PBEsol ΔSCF on r2SCAN geometries gives Be on Ga's site next to F on N's site in wurtzite GaN (P63mc) (charge +1, atom: Be with 3 N at 1.70 to 1.71 Å, part of the defect) (remark: such values missed their lab check, which had only other elements) a Be 1s core-level binding energy shift relative to substitutional Be on the Ga site in charge state -1 of 1.08 eV.
HSE06 ΔSCF on r2SCAN geometries predicts that a Be–Be defect pair (Be_C–Be_C) in C (Fd-3m) (charge -2, atom: Be with 3 C at 1.60 Å and 1 Be at 2.00 Å, part of the defect) (remark: such values missed their lab check, which had only other elements; one k-point can split like atoms by about 0.3 eV) has a Be 1s core-level binding energy shift relative to substitutional Be on the C site in charge state -2 of 2.28 eV.
PBEsol ΔSCF on r2SCAN geometries predicts that a Be–Cl defect pair (Be_Si–Cl_C) in 4H-SiC (P63mc) (4H polytype, charge -1, on the Si site with 4 C at 1.88 to 1.89 Å and the C site with 4 Si at 1.88 to 1.90 Å, atom: Be with 3 C at 1.81 Å and 1 Cl at 2.22 Å, part of the defect) (remark: such values missed their lab check, which had only other elements) has a Be 1s core-level binding energy shift relative to substitutional Be on the Si site in charge state -2 of 1.09 eV.